{"compound": "CaMnC2O6", "space_group": "R-3, no. 148", "method": "mBEEF", "theoretical widest gap in the density of states around E_F [eV]": 3.527, "theoretical energy gap between occupied and unoccupied states [eV]": 3.527}
{"compound": "cubic pyrochlore calcium pyroniobate", "system": "gold on the niobium site (Au_Nb), 1 out of 8", "experiment": "undoped Ca2Nb2O7 (phase not stated): band gap = 4.3 eV (powder)", "method": "r2SCAN+rVV10", "theoretical widest gap in the density of states around E_F [eV]": 0.759, "theoretical energy gap between occupied and unoccupied states [eV]": 0.341}
{"compound": "Ruddlesden-Popper barium orthostannate", "method": "B1WC", "theoretical widest gap in the density of states around E_F [eV]": 4.239, "theoretical energy gap between occupied and unoccupied states [eV]": 4.239}
{"compound": "Rb2NaTlF6", "space_group": "Fm-3m, no. 225", "system": "indium on the thallium site (In_Tl), 1 out of 4", "method": "evGW0@r2SCAN", "theoretical widest gap in the density of states around E_F [eV]": 8.060, "theoretical energy gap between occupied and unoccupied states [eV]": 8.060}
{"compound": "CaGe2O5", "space_group": "P-1, no. 2", "system": "niobium on the calcium site (Nb_Ca), doped with 16.7% niobium", "method": "DD-r2SCANH", "remark": "doubtful: the moment doesn't fit the electron count, so bands are partly filled on this k-mesh", "theoretical widest gap in the density of states around E_F [eV]": 3.116, "theoretical energy gap between occupied and unoccupied states [eV]": 0.000, "net spin magnetic moment per cell [μ_B]": 2.5, "maximum local spin moment [μ_B]": 1.390}
{"compound": "Ga2B5N6As", "space_group": "Cm", "system": "neutral N vacancy (site 4 of 6), 42-atom cell", "method": "r2SCAN meta-GGA", "theoretical widest gap in the density of states around E_F [eV]": 1.297, "theoretical energy gap between occupied and unoccupied states [eV]": 0.000}
{"compound": "Ga8P7As", "space_group": "Fmm2, no. 42", "method": "HSE06 hybrid DFT", "theoretical widest gap in the density of states around E_F [eV]": 2.172, "theoretical energy gap between occupied and unoccupied states [eV]": 2.172}
{"compound": "MgCd3Te4", "space_group": "Pm", "method": "HSE06 hybrid DFT", "theoretical widest gap in the density of states around E_F [eV]": 1.904, "theoretical energy gap between occupied and unoccupied states [eV]": 1.904}
{"compound": "AgZn3InS5", "space_group": "P1", "system": "Se substituting for S (site 2 of 10), 1 in 20", "method": "HSE06 hybrid DFT", "theoretical widest gap in the density of states around E_F [eV]": 2.304, "theoretical energy gap between occupied and unoccupied states [eV]": 2.304}
{"compound": "Hf2SSe3", "system": "Sb substituting for Se (site 1 of 3) in a sheet, 1 in 18", "method": "HSE06 hybrid DFT", "theoretical widest gap in the density of states around E_F [eV]": 0.753, "theoretical energy gap between occupied and unoccupied states [eV]": 0.000}
{"compound": "BeZnSi2P4", "space_group": "I-4, no. 82", "system": "bismuth on the zinc site (Bi_Zn), 1 out of 5", "method": "HSE06 hybrid DFT", "theoretical widest gap in the density of states around E_F [eV]": 0.908, "theoretical energy gap between occupied and unoccupied states [eV]": 0.000}
{"compound": "CsCaSbCl6", "space_group": "P312, no. 149", "system": "neutral oxygen interstitial defect (O_i), 27-atom host supercell", "method": "HSE06 hybrid DFT", "theoretical widest gap in the density of states around E_F [eV]": 3.896, "theoretical energy gap between occupied and unoccupied states [eV]": 3.896}